Computed values

Task: estimate the r²SCAN+rVV10 shifted to the HSE06 gap result for ReOF4 in C2/c.
Answer: principal refractive index at 589 nm (9° from a) 1.70, index of refraction at 589 nm almost perpendicular to the ab-plane 1.74 and nb(589 nm) 1.79

Q: What does r²SCAN shifted to the HSE06 gap give for Hg2PdNpO6 in C2/m?
A: The principal refractive index at 589 nm (13° from a) is 2.54, the nb(589 nm) is 2.68 and the principal refractive index at 589 nm (axis inclined 35° to c) is 2.87.

Q: What does r²SCAN+U shifted to the HSE06 gap give for Li2SrCoO4 in I-42m?
A: The ordinary-ray index of refraction at a wavelength of 589 nm is 2.13 and the refractive index n in the crystallographic c direction at λ = 589 nm is 2.15.

Q: What does r²SCAN shifted to the HSE06 gap give for RbNa2HgF8 in P-1?
A: The 589 nm refractive index along an indicatrix axis inclined at 25° to b is 1.68, the index of refraction at 589 nm almost perpendicular to the ab-plane is 1.74 and the principal refractive index at 589 nm (26° from a) is 1.91.

Q: What does r²SCAN+rVV10 shifted to the HSE06 gap give for CeHBr2 in R3m?
A: The ordinary-ray index of refraction at a wavelength of 589 nm is 1.92 and the refractive index n in the crystallographic c direction at λ = 589 nm is 1.86.

Task: estimate the r²SCAN+rVV10 shifted to the HSE06 gap result for ordered K0.75Na0.25Br in Cmmm.
Answer: a-axis refractive index at 589 nm 1.66, nb(589 nm) 1.65 and refractive index n in the crystallographic c direction at λ = 589 nm 1.65

Task: estimate the r²SCAN+rVV10 shifted to the HSE06 gap result for CsRbGa2Br8 in R-3.
Answer: ordinary-ray index of refraction at a wavelength of 589 nm 1.78 and refractive index n in the crystallographic c direction at λ = 589 nm 1.77

Task: estimate the r²SCAN+rVV10 shifted to the HSE06 gap result for CdGe2Br6 in C2/m.
Answer: principal refractive index at 589 nm (31° from a) 2.37, principal refractive index at 589 nm (axis inclined 45° to c) 2.46 and nb(589 nm) 2.46

Task: estimate the r²SCAN+rVV10 shifted to the HSE06 gap result for KBeVTe3 in P2_1/m.
Answer: principal refractive index at 589 nm (39° from a) 2.99, nb(589 nm) 3.17 and principal refractive index at 589 nm (axis inclined 17° to c) 3.18

Task: estimate the r²SCAN+rVV10 shifted to the HSE06 gap result for C16H30N2NiO10 in P-1.
Answer: principal refractive index at 589 nm (52° from a) 1.56, 589 nm refractive index along an indicatrix axis inclined at 43° to b 1.68 and principal refractive index at 589 nm (axis inclined 40° to c) 1.70

Q: What does r²SCAN+rVV10 shifted to the HSE06 gap give for Ba3NdInS6 in R-3c?
A: The ordinary-ray index of refraction at a wavelength of 589 nm is 2.42 and the refractive index n in the crystallographic c direction at λ = 589 nm is 2.54.

Q: What does r²SCAN+rVV10 shifted to the HSE06 gap give for K4HgAs2 in R-3m?
A: The ordinary-ray index of refraction at a wavelength of 589 nm is 2.41 and the refractive index n in the crystallographic c direction at λ = 589 nm is 3.80.

Task: estimate the r²SCAN+U shifted to the HSE06 gap result for MnSnF4 in I4_1md.
Answer: ordinary-ray index of refraction at a wavelength of 589 nm 1.76 and refractive index n in the crystallographic c direction at λ = 589 nm 1.77

Task: estimate the r²SCAN+rVV10 shifted to the HSE06 gap result for AtI in Cmcm.
Answer: a-axis refractive index at 589 nm 2.06, nb(589 nm) 3.69 and refractive index n in the crystallographic c direction at λ = 589 nm 4.82

Task: estimate the r²SCAN shifted to the HSE06 gap result for Ra2Rh3O8 in P-1.
Answer: 589 nm refractive index along an indicatrix axis inclined at 34° to b 2.26, principal refractive index at 589 nm (axis inclined 10° to c) 1.95 and principal refractive index at 589 nm (27° from a) 3.45

Q: What does r²SCAN shifted to the HSE06 gap give for Pb2TcF8 in C2/m?
A: The nb(589 nm) is 1.70, the index of refraction at 589 nm almost perpendicular to the ab-plane is 1.71 and the principal refractive index at 589 nm (8° from a) is 1.74.

Q: What does r²SCAN+U shifted to the HSE06 gap give for MgCoCr4O8 in I-4m2?
A: The ordinary-ray index of refraction at a wavelength of 589 nm is 2.09 and the refractive index n in the crystallographic c direction at λ = 589 nm is 2.10.

Task: estimate the r²SCAN shifted to the HSE06 gap result for BaAlBO4 in Cm.
Answer: principal refractive index at 589 nm (axis inclined 7° to c) 1.67, nb(589 nm) 1.69 and n(589 nm) nearly ⊥ bc 1.69

Q: What does r²SCAN+U shifted to the HSE06 gap give for MnWO3 in R-3?
A: The ordinary-ray index of refraction at a wavelength of 589 nm is 1.93 and the refractive index n in the crystallographic c direction at λ = 589 nm is 2.30.

Q: What does r²SCAN+rVV10 shifted to the HSE06 gap give for K2TlInTe4 in I-42m?
A: The ordinary-ray index of refraction at a wavelength of 589 nm is 3.96 and the refractive index n in the crystallographic c direction at λ = 589 nm is 4.24.

Q: What does r²SCAN+rVV10 shifted to the HSE06 gap give for CsLaTeBr2 in Cmcm?
A: The a-axis refractive index at 589 nm is 2.32, the nb(589 nm) is 2.04 and the refractive index n in the crystallographic c direction at λ = 589 nm is 2.32.

Task: estimate the r²SCAN+rVV10 shifted to the HSE06 gap result for NaAuH3 in P-1.
Answer: 589 nm refractive index along an indicatrix axis inclined at 26° to b 2.05, principal refractive index at 589 nm (axis inclined 52° to c) 2.56 and principal refractive index at 589 nm (29° from a) 2.89

Q: What does r²SCAN+U+rVV10 shifted to the HSE06 gap give for MgMnBr4 in P2/m?
A: The refractive index n in the crystallographic c direction at λ = 589 nm is 1.90, the nb(589 nm) is 1.94 and the a-axis refractive index at 589 nm is 1.94.

Q: What does r²SCAN shifted to the HSE06 gap give for Au(AsF6)F in Imma?
A: The a-axis refractive index at 589 nm is 1.92, the nb(589 nm) is 1.50 and the refractive index n in the crystallographic c direction at λ = 589 nm is 1.52.

Q: What does r²SCAN+rVV10 shifted to the HSE06 gap give for Rb2Ag3Cl5 in C2/m?
A: The principal refractive index at 589 nm (axis inclined 11° to c) is 1.85, the nb(589 nm) is 1.86 and the principal refractive index at 589 nm (33° from a) is 1.86.

Task: estimate the r²SCAN+rVV10 shifted to the HSE06 gap result for CuCdAlTe3 in Cm.
Answer: nb(589 nm) 2.99, principal refractive index at 589 nm (38° from a) 3.24 and principal refractive index at 589 nm (axis inclined 12° to c) 3.26

Q: What does r²SCAN shifted to the HSE06 gap give for Sr2ScGaO5 in Cmc2_1?
A: The a-axis refractive index at 589 nm is 1.93, the nb(589 nm) is 1.91 and the refractive index n in the crystallographic c direction at λ = 589 nm is 1.88.

Task: estimate the r²SCAN shifted to the HSE06 gap result for Ac2AuIrO8 in P-1.
Answer: principal refractive index at 589 nm (27° from a) 2.24, principal refractive index at 589 nm (axis inclined 29° to c) 2.92 and 589 nm refractive index along an indicatrix axis inclined at 25° to b 3.73

Task: estimate the r²SCAN+U shifted to the HSE06 gap result for Sr12Ti8O27 in P-1.
Answer: 589 nm refractive index along an indicatrix axis inclined at 20° to b 1.48, principal refractive index at 589 nm (46° from a) 1.64 and refractive index at 589 nm normal to the ab plane 2.18

Q: What does r²SCAN shifted to the HSE06 gap give for KCuSe in P63/mmc?
A: The ordinary-ray index of refraction at a wavelength of 589 nm is 2.72 and the refractive index n in the crystallographic c direction at λ = 589 nm is 2.10.

Task: estimate the r²SCAN+rVV10 shifted to the HSE06 gap result for OsC3O3Cl2 in C2/m.
Answer: principal refractive index at 589 nm (axis inclined 39° to c) 1.92, nb(589 nm) 1.94 and principal refractive index at 589 nm (24° from a) 2.02

Task: estimate the r²SCAN+U+rVV10 shifted to the HSE06 gap result for Fr3Fe2Br8 in Cm.
Answer: n(589 nm) nearly ⊥ bc 1.85, nb(589 nm) 1.85 and principal refractive index at 589 nm (axis inclined 10° to c) 1.87